Calculated properties

Within rev-vdW-DF2, the band of the wag of CH2 bonded to two C (mixed with the bend of CH bonded to two C and Ru; the higher in wavenumber of 2 such; one mode per cell) at the reacting site after the step Ru(chd)(CO)3 → Ru(chd)(CO)2* + CO (chd = 1,3-cyclohexadiene) on hydroxylated (101) face of α-cristobalite SiO2 with 4.9 OH nm⁻² present as single silanols (computational cell 1.6 nm² in area) (remark: such values missed their lab check in r2SCAN+rVV10; the product may have lower forms) is found to have a harmonic wavenumber of 1297 cm-1.